DFT-r2SCAN gives H_{i}-H_{i} in diamond cubic Si (charge 0, nearly D2d symmetry, local vibrational mode: the highest of 4, mainly a stretch of H-H) a harmonic vibrational wavenumber of 3787 cm⁻¹, a harmonic mode frequency ω (64-site supercell, Brillouin zone sampled at one point) of 3786 cm⁻¹ and a harmonic wavenumber with deuterium substituted for both of the defect's hydrogen atoms of 2679 cm⁻¹. rev-vdW-DF2 gives the band of the skeletal bend at Al bonded to four N (mixed with the antisymmetric Al-N stretch of N bonded to three Al and Si; skeletal bend at Si bonded to three C and N; the lower in wavenumber of 2 such; one mode per cell) at the reacting site after the step SiMe3(NMe2) → SiMe3* + NMe2* on bare AlN(10-10) (lateral cell size 0.9 nm²) (remark: the product may have lower forms) an ω_harm of 596 cm⁻¹. DFT-PBEsol gives the band of the skeletal bend at Mo bonded to five C and O (mixed with the skeletal bend at C bonded to Mo and O; one mode per cell) at the reacting site after the step Mo(CO)6 → Mo(CO)5* + CO on alpha-cristobalite SiO2 (101) surface carrying 4.9 × 10¹⁴ single silanols/cm² (lateral cell size 1.6 nm²) (remark: such values missed their lab check in r2SCAN+rVV10; the product may have lower forms) an ω_harm of 637 cm⁻¹. r2SCAN+rVV10 gives a gain peak (mostly the N-H stretch of weakly hydrogen-bonded NH bonded to two Si) in the infrared difference spectrum (after less before, reacting groups only, field normal to the surface, 20 cm-1 line width) of the step N-H* + MoF6 → N-MoF5* + HF on β-Si3N4(0001) with 6.0 NH2 and 6.0 NH per nm² (1.5 nm² cell) (remark: such values missed their lab check in r2SCAN+rVV10; the product may have lower forms) an ω_harm of 3452 cm⁻¹. HSE06 at r2SCAN's lattice gives Fe_{Ga}-Si_{Ga} in wurtzite GaN (space group P63mc, #186) (charge +1, C1 symmetry, local vibrational mode: the 3rd highest of 7) (remark: may lie within the host's longitudinal optical band) a harmonic vibrational wavenumber of 778 cm⁻¹. rev-vdW-DF2 predicts that the band of the bend of SiH bonded to two C and Si (the lower in wavenumber of 2 such; one mode per cell) at the reacting site before the step CH3(g) + H* → CH4(g) (at a surface Si atom) on H-covered 3C-SiC(001)-2×1 (lateral cell size 1.5 nm²) (remark: less sure, as it couples to atoms that were held) has an ω_harm of 630 cm⁻¹. rev-vdW-DF2 predicts that the band of the rock of CH3 bonded to Si (mixed with the antisymmetric Si-C stretch of CH3 bonded to Si; the 2nd highest in wavenumber of 3 such; 2 modes per cell) at the reacting site after the step Si-H* + SiMe3(NMe2) → Si-SiMe3* + HNMe2 on Si0.5Ge0.5(100)-(2×1), with one H on each dimer atom (1.2 nm² cell) (remark: one random arrangement of the alloy; the product may have lower forms) has an intensity-weighted ⟨ν̃_harm⟩ of 729 cm⁻¹. rev-vdW-DF2 gives the band of the bend of OH bonded to two Hf (the 2nd highest in wavenumber of 4 such; one mode per cell) at the reacting site after the step O-H* + Hf(OMe)4 → O-Hf(OMe)3* + MeOH on hydroxylated m-HfO2(-111) with 2.3 terminal and 2.3 bridging OH groups per nm² (lateral cell size 1.3 nm²) (remark: such values missed their lab check in r2SCAN+rVV10; the product may have lower forms) an ω_harm of 954 cm⁻¹. r2SCAN+rVV10 predicts that the band of the symmetric Si-H stretch of SiH3 bonded to Ge (one mode per cell) at the reacting site before the step SiH3* → SiH* + H2(g) (at two bonded surface atoms (Ge-SiH3 and Ge-H)) on otherwise H-covered Ge(110) (1.4 nm² cell) has an ω_harm of 2195 cm⁻¹, a fundamental frequency in the Morse oscillator model of 2118 cm⁻¹ and a harmonic frequency with H replaced by D of 1564 cm⁻¹. RPBE at r2SCAN's lattice gives N_{O}-V_{O} in ordered Hf0.5Zr0.5O2 (space group Pc, #7) (polar orthorhombic phase, Hf and Zr in alternate (001) planes, charge +3, at a 3-fold site of O, C1 symmetry, local vibrational mode: the only one, mainly a stretch of O-N) (remark: its lab check passed, but had no case like this; may lie within the host's longitudinal optical band) a harmonic vibrational wavenumber of 815 cm⁻¹. rev-vdW-DF2 gives the band of the rock of CH3 bonded to N (the highest in wavenumber of 3 such; one mode per cell) at the reacting site before the step NMe2* + H* → HNMe2 (earlier: HNMe2 dissociates at a bond to H) on adsorbate-free Ru(0001) (lateral cell size 1.0 nm²) (remark: such values missed their lab check in r2SCAN+rVV10) an ω_harm of 1168 cm⁻¹. DFT-r2SCAN predicts that Li on Zn's site next to interstitial H in InGaZnO4 (space group P2/m) (Ga and Zn ordered in rows, charge 0, C1 symmetry, local vibrational mode: the 3rd highest of 3, a bend or wag of H across its bond to O) has a harmonic vibrational wavenumber of 1046 cm⁻¹, a harmonic frequency with the defect's H replaced by D of 776 cm⁻¹ and a harmonic LVM frequency with one ¹⁶O located 1.00 Å from the defect H replaced by ¹⁸O of 1044 cm⁻¹.